Simulation summary

Q: What does VASP (PBE-D3) give for ATO-type SiO2 at 207 K and 6 bar (10% Kr in Ar, emptied to 0.02 bar)?
A: The working capacity (WC) is 0.000 mmol/g.

Q: What does VASP (rev-vdW-DF2) give for AlPO₄ with ATO topology at 315 K and 4 bar (10% CF4 in N2, emptied to 0.02 bar)?
A: The working capacity (WC) is 0.542 mmol/g.